Compound & Space group & Case & Functional & Remark & Result \\
\hline
Pt5Pd intermetallic & P2/m & - & DFT-HSE06 & - & density of states within about 0.4 eV of the Fermi level 0.901 states/eV per atom \\
FrCrN2 & Fd-3m & - & DFT-HSE06 & - & density of states within about 0.4 eV of the Fermi level 0.312 states/eV per atom \\
Mg2Au4AgZn intermetallic & P4/mmm & In_Mg (14-fold site), 1 in 8 & DFT-HSE06 & - & density of states within about 0.4 eV of the Fermi level 0.224 states/eV per atom \\
D019 WCo3 & P63/mmc & In_W, 1 in 6 & BEEF-vdW & - & density of states within about 0.4 eV of the Fermi level 1.019 states/eV per atom; spin polarisation near the Fermi level -12.10 %; net spin moment of the cell 6.265 μB; largest spin moment on one atom 0.444 μB \\
Ca2MgPd4Sb3 & P-4m2 & Sr substituting for Ca, 1 in 8 & DFT-HSE06 & - & density of states within about 0.4 eV of the Fermi level 0.364 states/eV per atom \\
gallium tantalum telluride (Ga16TaTe15) & P3m1 & - & rVV10 & - & density of states within about 0.4 eV of the Fermi level 0.228 states/eV per atom \\
Y6CuBi2 intermetallic & P31m & Sn_Bi, 1 in 6 & r2SCAN+rVV10 & - & density of states within about 0.4 eV of the Fermi level 0.680 states/eV per atom; spin polarisation near the Fermi level 11.23 %; net spin moment of the cell 15.28 μB; largest spin moment on one atom 0.539 μB \\
CaCu2O3 & Pmmn & Ni substituting for Cu, 1 in 16 & DFT-PBEsol & doubtful: the run may have ended in a false, metastable or unconverged electronic or spin state & density of states within about 0.4 eV of the Fermi level 0.308 states/eV per atom; net spin moment of the cell 0.028 μB; largest spin moment on one atom 0.205 μB \\
211 MAX phase vanadium aluminum carbide & - & As_Al, 1 in 8 & HISS & - & density of states within about 0.4 eV of the Fermi level 0.406 states/eV per atom \\
barium copper tin germanide (Ba2Cu4SnGe3) & P-4m2 & Va_Ge[0] (4-fold site), 30-atom cell & BEEF-vdW & - & density of states within about 0.4 eV of the Fermi level 0.529 states/eV per atom \\
Sc4InS2 & Cmcm & neutral S vacancy, 28-atom cell & DFT-r2SCAN & - & density of states within about 0.4 eV of the Fermi level 0.647 states/eV per atom \\
TaTi2SnSe8 & P3m1 & Bi substituting for Ti (site 2 of 2), 16.7% Bi & rVV10 & - & density of states within about 0.4 eV of the Fermi level 0.404 states/eV per atom \\